| formula | theory | remark | result |
|---|---|---|---|
| gas-phase reaction [InMe2(OiPr)]2 → 2 InMe2(OiPr) | ωB97M(2)//PBE0-D3(BJ) | not checked against measurements | reaction enthalpy for dissociation at 298 K 215.9 kJ mol⁻¹ |
| gas-phase reaction Cu2I2 → 2 CuI | RPBE//PBE0-D3(BJ) | not checked against measurements | reaction enthalpy for dissociation at 298 K 184.3 kJ mol⁻¹ |
| the gas-phase reaction [Sc(OtBu)3]2 → 2 Sc(OtBu)3 | r2SCAN-D4//PBE0-D3(BJ) | not checked against measurements | reaction enthalpy for dissociation at 298 K 287.0 kJ mol⁻¹ |
| the gas-phase reaction [IrCl(PF3)2]2 → 2 IrCl(PF3)2 | ωB97M-V//PBE0-D3(BJ) | not checked against measurements | reaction enthalpy for dissociation at 298 K 223.2 kJ mol⁻¹; reaction free energy at 298 K and 1 bar 164 kJ mol⁻¹; reaction free energy at 500 K and 1 bar 122 kJ mol⁻¹; reaction free energy at 700 K and 1 bar 80 kJ mol⁻¹ |
| gas-phase reaction [In(vinyl)3]2 → 2 In(vinyl)3 | ωB97M(2)//PBE0-D3(BJ) | not checked against measurements | reaction enthalpy for dissociation at 298 K 83.0 kJ mol⁻¹ |